First-principles data

Experiment gives undoped SrHfO3 (cubic perovskite, Pm-3m) a band gap of 6.1 eV. We ran DD-RSH-CAM on a neutral Hf interstitial in SrHfO3 in R-3 (30-atom cell) and found that its calculated maximum gap around the Fermi energy is 4.125 eV.
Experiment gives undoped CuGaTe2 (chalcopyrite, I-42d) a band gap of 1.23 eV. We ran HSE06 hybrid DFT on Cu-site Sb (Sb_{Cu}) in chalcopyrite copper gallium telluride (1 in every 8 substituted) and found that its calculated maximum gap around the Fermi energy is 0.636 eV and its calculated energy of the lowest unoccupied state relative to the highest occupied state is 0.000 eV.